Simulation summary

mBEEF run on Mg2PdAl in P63/mmc, (0001) surface, 12.9 Å film finished: work function = 3.23 eV
DFT (LDA) run on Pd8Ag, (100) film, about 8 Å thick ({110} on the underlying cubic axes) finished: work function = 4.95 eV
DFT-r2SCAN run on La3Rh2CuIn3 in P-62m, (10-10) surface, 19.5 Å film finished: work function = 2.63 eV
DFT-PBEsol run on (010) Zr2TiIr2In3 surface in Amm2, 6.4-Å-thick slab finished: work function = 4.15 eV